crystal  case  functional  result
AlN  Hf replacing Al neighboring S replacing N, q = +1, S = 1/2, approximate Cs symmetry  r²SCAN on HSE06 geometries  total spin-up minus spin-down population of the Al atoms 0.21 electrons; total spin-up minus spin-down population of the Hf atoms 0.50 electrons; total spin-up minus spin-down population of the N atoms 0.21 electrons; total spin-up minus spin-down population of the S atoms 0.08 electrons
corundum (Al2O3)  N replacing O neighboring Zn replacing Al, -1 charge state, S = 1/2, symmetry close to C1  r²SCAN on HSE06 geometries  total spin-up minus spin-down population of the Al atoms 0.00 electrons; total spin-up minus spin-down population of the N atoms 0.77 electrons; total spin-up minus spin-down population of the O atoms 0.17 electrons; total spin-up minus spin-down population of the Zn atoms 0.05 electrons